Simulation summary

Sc2FePd (space group P4/mmm) was studied in DFT-r2SCAN, where its NN Sc–Fe separation equals 2.77 Å and its NN Sc–Pd separation equals 2.85 Å.
Within DFT-r2SCAN, Ir$_5$MnTi$_4$ (space group P4/mmm) is found to have a R at λ = 450 nm of 53 %, a R at λ = 550 nm of 52 %, a R at λ = 633 nm of 50 % and a R at λ = 650 nm of 50 %.
Within DFT-r2SCAN, NbNiZn (space group Pmma) is found to have a V/N of 13.9 Å³/atom.
Within DFT-r2SCAN, the 121Sb Mössbauer spectrum of CuAgSbO$_4$ (space group Imma) is found to have a δ(Sb) relative to InSb of 6.93 mm/s, a Sb quadrupole coupling constant of -4.12 mm/s, an electric field gradient V$_{zz}$ at Sb of 9.41 ×10²¹ V/m² and an asymmetry parameter of the electric field gradient at Sb of 0.71.